HgCdS2 (Pmn21), S on Cd's site by r2SCAN+rVV10 with HSE06 band edges (remark: further charges may be stable) -> charge-state transition level (2+/1+) referenced to the VBM 0.19 eV, charge-state transition level (2+/1+) under the CBM 1.05 eV, charge-state transition level (1+/0) referenced to the VBM 0.78 eV, donor ionization energy (1+/0) 0.46 eV
(10-11) Sn2TeSe surface (R3m), terminated by Sn over Se and, on the other side, terminated by Sn over Te by r2SCAN+rVV10 -> γ_avg 0.46 J/m^2, mean tensile surface stress averaged over in-plane directions 0.6 N/m